First-principles data

HfCo2B2 (space group I4/mmm) / phonons alone in PBEsol, at 300 K / electron λ$_{mfp}$(300 K) 12.9 nm
PbBi$_{2}$S$_{4}$ (space group Imma, No. 74) / r²SCAN+rVV10, averaged at 300 K / ⟨m$_{h}$*⟩ 0.11 m_e
Rb$_{2}$NaGaSb$_{2}$ (space group Ibam, No. 72) / r²SCAN+rVV10 with independent particles and G0W0's gap / ion-clamped dielectric constant within the independent-particle approximation (IPA) 7.33 / polarization anisotropy of the absorption onset 0.02 eV / theoretical maximum solar cell efficiency for a film 500 nm thick 20.0 % / optical absorption coefficient α at 1064 nm 0.00 per μm
PtThSe (space group P4/nmm, No. 129) / PBEsol / logarithmic average phonon frequency ω$_{log}$ 10.5 meV / λ⟨ω²⟩ 43 meV²
AgInTe (space group Pnma) / r2SCAN / ρ 6.95 g/cm³ / energy above the convex hull of competing phases 169 meV atom⁻¹ / cohesive energy 2.66 eV per atom
ZrCl$_{2}$ (zirconium(II) chloride) (space group C2/m, No. 12), temperature: 600, bands: hse06, doping: 20 / Boltzmann transport at a constant relaxation time (r²SCAN's bands fitted to HSE06's, with spin-orbit coupling) / constant-relaxation-time thermoelectric power for 10²⁰ holes/cm³ at 600 K 300 μV/K / hole conductivity effective mass m*$_{c}$ (p = 10²⁰ cm⁻³, T = 600 K) 1.51 m_e / p-type Fermi surface complexity factor N$_{v}$*K* at 10²⁰ cm⁻³ and 600 K 1.9 / (S²σ)_max for hole doping (CRTA, τ = 10 fs, T = 600 K) 28.9 μW/(cm K²) / (S²σ)_max for hole doping along the highest-PF axis (CRTA, τ = 10 fs, T = 600 K) 60.5 μW/(cm K²) / p-type power factor anisotropy at 600 K (best-axis peak over worst-axis value at the same doping) 10.8
Na3Dy2(BO3)3 (space group Amm2) / r2SCAN (remark: without LO-TO splitting) / highest Γ-point phonon frequency 1342 cm-1
Ca$_{3}$Bi$_{2}$ (tricalcium dibismuthide) (space group P-3m1, No. 164) / PBEsol / ΔE$_{f}$ -0.88 eV per atom [observed: formation enthalpy -448 kJ/mol, or -0.928 eV/atom (La2O3 type (D5_2), 298 K)]
CaCd$_{2}$As$_{2}$ (space group P-3m1, No. 164) / HSE06 / magnetization M 0.00 μB/atom
LaRhP (space group I41md) / isotropic Eliashberg theory in PBEsol / superconducting T$_{c}$ within the isotropic approximation to Eliashberg theory 2.9 K [observed: superconducting temperature 2.5 K]
YBiSe (space group P4/nmm, No. 129) / rev-vdW-DF2 / magnetization M 0.00 μB/atom
Ca$_{2}$AcCu$_{3}$O$_{6}$ (space group C2/m, No. 12) / r²SCAN+rVV10 / ΔE$_{f}$ -2.16 eV per atom
Li$_{2}$Mg$_{2}$HgCd$_{5}$ (space group R-3m, No. 166) / r2SCAN / ρ 6.91 g/cm³ / cohesive energy 1.43 eV per atom / N(E$_{F}$) 0.27 per eV per atom
NaBiTi$_{2}$O$_{6}$ (BNT) (space group Amm2, No. 38) / r2SCAN / ΔE$_{f}$ -2.66 eV per atom
TlIrO$_{4}$ (space group P2/m, No. 10) / vdW-DF3-opt2 / volume 12.7 Å³/atom
Zr3Ru (space group P4/mmm) / PBE / ρ 7.71 g/cm³ / energy above the convex hull of competing phases 24 meV atom⁻¹ / cohesive energy 6.64 eV per atom / N(E$_{F}$) 0.94 per eV per atom
SrPd2H3 (space group Immm) / r2SCAN / ρ 7.09 g/cm³ / cohesive energy 3.30 eV per atom / N(E$_{F}$) 0.123 per eV per atom
L10 FeNi (space group P4/mmm, No. 123) / r2SCAN / shear modulus of elasticity 83 GPa / Young's modulus (Y) 219 GPa
LiInSnSe$_{4}$ (space group I-4, No. 82) / r²SCAN+rVV10 with independent particles and r²SCAN+rVV10's gap, where absorption reaches 1 per μm / optical absorption edge taken at α = 1 μm⁻¹ 1.81 eV
La2CuSb2 (space group P-4m2) / PBEsol / logarithmic average phonon frequency ω$_{log}$ 12.2 meV / λ⟨ω²⟩ 43 meV²
Li$_{2}$AuIn (space group F-43m, No. 216) / anisotropic Eliashberg theory in PBEsol / anisotropic Eliashberg T$_{c}$ 0.3 K
K2Sr2ThO5 (space group C2/m) / r²SCAN, quasi-harmonic to first order / average linear CTE at room temperature (r2SCAN) 13.5 10⁻⁶/K / r²SCAN mean coefficient of linear thermal expansion (CLTE) between 300 and 1000 K 14.4 10⁻⁶/K / average Grüneisen parameter at room temperature (r2SCAN) 1.39 / (∂P/∂T)_V at room temperature (r2SCAN) 2.90 MPa/K
CuZn(CN)$_{3}$ (space group Ima2, No. 46) / r2SCAN / volume 23.5 Å³/atom
orthorhombic lanthanum orthochromite / r²SCAN+U / calculated band gap 2.92 eV [observed: optical gap 3.4 eV (orthorhombic, optical measurement)]